Computed values

| Formula | Symmetry | System | Method | Remark | Surface energy [J/m^2] |
|---|---|---|---|---|---|
| monoclinic RbAgO2(1 0 0) surface | C2/c | 6.5 Å thin film | HISS | doubtful: it includes the strain energy of another functional's geometry | 0.3 |
| Ca6Pt5Au | Immm | (001) surface, 14.7 Å film | DFT-HSE06 | doubtful: it includes the strain energy of another functional's geometry | 0.8 |
| cubic ScZrZn2(1 1 0) surface | Fm-3m | 7.0 Å thin film | PET-MAD-S 1.6 (machine-learned potential) | - | 1.6 |
| ScPtIn2 | I4/mmm | (100) surface, 11.2 Å film | DFT (LDA) | doubtful: it includes the strain energy of another functional's geometry | 1.2 |
| hexagonal BaMgCu2(11-20) surface | P63/mmc | 9.0 Å thin film | optB88-vdW | doubtful: it includes the strain energy of another functional's geometry | 0.7 |
| orthorhombic Mg2Cd3S3Se2(1 0 0) surface | Imm2 | 8.3 Å thin film | HISS | doubtful: it includes the strain energy of another functional's geometry | 0.5 |
| monoclinic CaAg3Ga3(0 0 1) surface | P21/m | 8.9 Å thin film | DFT-r2SCAN | - | 0.9 |
| orthorhombic HfNb2P(0 1 0) surface | Cmcm | 14.7 Å thin film | r2SCAN+SOC | doubtful: it includes the strain energy of another functional's geometry | 2.4 |
| antifluorite Rb2O | Fm-3m | (110) surface, 14.2 Å film | DFT-r2SCAN | - | 0.3 |
| tetragonal AuZn2Ga(1 1 0) surface | P4/mmm | 7.4 Å thin film | DFT (LDA) | doubtful: it includes the strain energy of another functional's geometry | 0.7 |
| monoclinic Ga2SSe2(0 1 0) surface | Cm | 7.5 Å thin film | optPBE-vdW | doubtful: it includes the strain energy of another functional's geometry | 0.4 |
| orthorhombic Ca2AuGa(0 1 0) surface | Amm2 | 6.1 Å thin film | DFT-r2SCAN | - | 0.8 |
| orthorhombic AuSnSb2(1 0 0) surface | Cmmm | 11.8 Å thin film | vdW-DF3-opt2 | doubtful: it includes the strain energy of another functional's geometry | 0.4 |
| tetragonal ScMo2Al4(1 0 1) surface | I4/mmm | 8.2 Å thin film | DFT (LDA) | doubtful: it includes the strain energy of another functional's geometry | 2.0 |
| monoclinic AuNi3Sn3(0 1 0) surface | Cm | 10.0 Å thin film | PET-OMat-S (machine-learned potential) | - | 1.1 |
| hexagonal HfPdSi(10-10) surface | P-62m | 13.2 Å thin film | DFT-HSE06 | doubtful: it includes the strain energy of another functional's geometry | 2.0 |